* H-covered AlN(000-1), neutral Sb atom on N's site, θ(H) = 3/4 of atop sites, 1.00 nm² surface cell: r2SCAN+rVV10 (remark: includes a rearrangement of the surface; charges from the smooth valence density) Bader charge of the Sb atom (in the top atomic layer (a covered site)) -0.96 e, Bader charge of the Sb atom (in the top atomic layer (a threefold site)) -1.88 e, Bader charge of the Sb atom (in the third atomic layer) -2.06 e, Bader charge of the Sb atom (in the fifth atomic layer) -2.06 e